Simulation summary

Task: estimate the TM result for Cu2AgVTe4 (P-42m).
Answer: hole eff. mass (directional harmonic avg.) 0.414 mₑ

Task: estimate the TASK result for Cu2AlGaO4 (P-3m1) (1 + 1 superlattice) (remark: doubtful).
Answer: hole eff. mass (directional harmonic avg.) 4.165 mₑ

Q: What does PBEsol+D3 give for Cs2SiCl5I (I4mm)?
A: The hole eff. mass (directional harmonic avg.) is 1.017 mₑ.

Q: What does r2SCAN give for AgAuS4 (P2/c)?
A: The hole eff. mass (directional harmonic avg.) is 0.499 mₑ, the VRH shear modulus G is 19.21 GPa, the VRH Young's modulus is 50.20 GPa, the isotropic Poisson ratio (VRH) is 0.306 and the speed of sound (longitudinal, polycrystalline) is 3.460 km/s.

Q: What does PBEsol give for TiAg2MgSe4 (I-4)?
A: The hole eff. mass (directional harmonic avg.) is 0.892 mₑ, the VRH shear modulus G is 9.76 GPa, the VRH Young's modulus is 27.65 GPa, the C11 is 66.52 GPa and the C12 is 50.23 GPa.

Task: estimate the PBEsol result for Al2MgSe3S (Cm) (remark: doubtful).
Answer: hole eff. mass (directional harmonic avg.) 0.797 mₑ

Task: estimate the optB86b-vdW result for TaLuN2O (Ima2).
Answer: hole eff. mass (directional harmonic avg.) 1.433 mₑ

Task: estimate the r2SCAN result for Zr4Rh4As3P (P-43m).
Answer: hole eff. mass (directional harmonic avg.) 0.338 mₑ, highest phonon frequency at q = 0 for the cell used in the calculation 277.2 cm⁻¹ and E_mix (ref. ZrRhAs and ZrRhP, both F-43m) 3.220 meV atom⁻¹

Q: What does PBEsol give for CsLiTeBr4Cl2 (C2) (remark: doubtful)?
A: The hole eff. mass (directional harmonic avg.) is 5.876 mₑ.

Q: What does PBEsol give for SrMgNF (R3m) (remark: doubtful)?
A: The hole eff. mass (directional harmonic avg.) is 1.109 mₑ.

Q: What does WC give for GaAl2P2N (Imm2)?
A: The hole eff. mass (directional harmonic avg.) is 0.315 mₑ.

Q: What does LMBJ give for CdAgRhH6 (F-43m)?
A: The hole eff. mass (directional harmonic avg.) is 1.108 mₑ.